- bismuth manganese trioxide (BiMnO₃) [Pnma, #62]: r2SCAN+U CBM effective mass 1.70 m_e
- Ba2BiGa11O20 [Cm]: DFT (r2SCAN) CBM effective mass 0.78 m_e
- KSrBO₃ [P6₃/mmc, #194]: DFT (r2SCAN) CBM effective mass 0.53 m_e
- Cs₂TaF₇ [C2/c, #15]: DFT (r2SCAN) CBM effective mass 27.00 m_e
- K₃Y₃ZrS₈ [R3̄m, #166]: r2SCAN+rVV10 CBM effective mass 0.79 m_e
- KPuCl₆ [C2/m, #12]: r2SCAN+rVV10 CBM effective mass 8.70 m_e
- Rb₃LaO₃ [Imma, #74]: DFT (r2SCAN) CBM effective mass 0.53 m_e
- C22H30NiS4 [P-1]: r2SCAN+rVV10 CBM effective mass 5.70 m_e
- ZnTeO₄ [P2/c, #13]: DFT (r2SCAN) CBM effective mass 0.28 m_e
- PdU₂S₄ [Fdd2, #43]: DFT (r2SCAN) CBM effective mass 5.00 m_e
- Na₂AuP [Cmcm, #63]: DFT (r2SCAN) CBM effective mass 0.18 m_e
- K₂AuAsS₄ [P2₁/m, #11]: r2SCAN+rVV10 CBM effective mass 0.41 m_e